DFT results

Formula, Space group, Case, Functional, Remark, Computed bandgap [eV], lab value
AsSbSTe2, -, 2D sheet, r2SCAN+D3(BJ), "doubtful: the k-points may have missed a band edge, or a crossing of bands", 1.1, -
Nb2O5 (niobium pentoxide), "Pmmn, orthorhombic", biaxially strained by -1% in the (010) plane, DFT (PBE), -, 2.0, unstrained Nb2O5 (amorphous): band gap 3.4 eV
Na6GeO, "P-6m2, hexagonal", -, PW91, -, 0.0, -
NaLiAg2In4S8, C2, -, HSE06@PBE, -, 2.2, -